First-principles data

Q: What does HISS give for near-interface C adatom dangling bond over second-layer C, 3 × Si back bonds, SiO2 on polar 4H-SiC (0.5 Å into the amorphous SiO2 from interface 1, the Si face, (0001), of 4H-SiC against SiO2, total charge 0, reaction: among the atoms of C• + H2O, a step that breaks Si-C and O-H and forms C-H) (remark: one path at one site in one model; a more direct path may be much lower; not checked against measurements)?
A: The reverse reaction barrier is 3.51 eV.

Task: estimate the r²SCAN+rVV10 result for the etch step Cl2(g) → Cl (on 1 O and 1 Ti) + Cl (on 1 Ti), with the surface's Ti-O parted (Cl2 breaking its Cl-Cl bond) on bare TiO2 anatase (001) (1.28 nm² slab cell) (remark: not checked against measurements; a higher saddle may lie on the way; a lower path may exist; the saddle covers only a later part of the step; the saddle covers only part of the step; the surface is metastable, as it has a lower form).
Answer: activation energy of the reverse reaction 0.33 eV

Task: estimate the rev-vdW-DF2//r²SCAN+rVV10 result for the etch step *HfBr + HBr(g) → *HfBr-Br + H (on 1 O), where Br is shared with Hf (HBr splitting its H-Br bond; once the site has reacted with 1 HBr) on clean m-HfO2(-111) (1.31 nm² slab cell) (remark: not checked against measurements; the product isn't quite the equation's; the saddle may be that of another motion).
Answer: reverse reaction barrier with an intermediate as the initial state 0.57 eV

Q: What does r2SCAN meta-GGA give for an O vacancy near the SiO2/Si0.75Ge0.25(001) interface, with Si0.75Ge0.25 strained to Si (2.0 Å into the amorphous SiO2 from interface 1, total charge 0, reaction: Si-Si + NH3 → Si-NH2 + H-Si) (remark: one path at one site in one model; an end point may not be fully relaxed; may include a change elsewhere in the stack; more than one step, with one saddle converged; the path dips below its end; not checked against measurements)?
A: The reverse reaction barrier is 1.05 eV.

Q: What does RPBE//r²SCAN+rVV10 give for the etch step *GaF + *NH + HF(g) + H2O(g) → *GaF-F + *NH-H + H2O(g) (HF splitting its H-F bond over GaF and NH, with H2O as the proton's relay) on GaN(10-10), with one F on each top Ga and one H on each top N (0.99 nm² cell) (remark: not checked against measurements; a higher saddle may lie on the way; the saddle covers only a later part of the step; the saddle covers only part of the step)?
A: The backward activation energy Ea,b (adsorbed products as reference) is 0.28 eV.

Q: What does ωB97M-V//r²SCAN+rVV10 give for the reaction O-Mn(EtCp)* + NH3 → O-Mn(NH2)* + EtCpH (co-reactant's ligand exchange; following O-H* + Mn(EtCp)2 → O-Mn(EtCp)* + EtCpH; the grafted Mn is bonded to one O and one OH of the surface) on SiO2(101) surface (α-cristobalite) bearing 4.9 OH/nm² as single silanols (in-plane supercell area 1.63 nm²) (remark: r2SCAN+rVV10 missed its lab check on barriers; a lower path may exist; other bonds change too)?
A: The energy barrier of the reverse surface reaction, from adsorbed products is 1.69 eV.

Q: What does rev-vdW-DF2//r²SCAN+rVV10 give for the etch step *Zn + *OH + HF(g) + H2O(g) → *Zn-F + H2O(g) + H2O(g) (HF turning OH into H2O, with H2O as the proton's relay) on hydroxylated wurtzite ZnO(0001), with 5.6 bridging OH per nm² (1.08 nm² cell) (remark: not checked against measurements; a higher saddle may lie on the way; other bonds change too; the polar slab has an unscreened field; the saddle covers only a later part of the step; the saddle covers only part of the step)?
A: The backward activation energy Ea,b (adsorbed products as reference) is 0.45 eV.

Task: estimate the HSE06 hybrid DFT result for a Ge dangling bond, two Ge and one Si backbonds, near the SiO2/Si0.25Ge0.75(001) interface with relaxed Si0.25Ge0.75 (0.5 Å into the Si0.25Ge0.75 from interface 2, total charge 0, reaction: Ge• + H2O → Ge-OH + H) (remark: one path at one site in one model; the released atom ends up bonded, not free; an end point may not be fully relaxed; more than one step, with one saddle converged; the path dips below its end; not checked against measurements).
Answer: reverse reaction barrier 0.27 eV